When the gas-phase reaction RuCl2 → RuCl + Cl is calculated with PBE0-D3(BJ) (remark: not checked against measurements; spin-orbit coupling is treated only roughly), the enthalpy of bond dissociation at 298 K is 402.9 kJ mol⁻¹ and the molar reaction entropy Δ_rS_m at 298 K and 1 bar is 125 J/(mol K).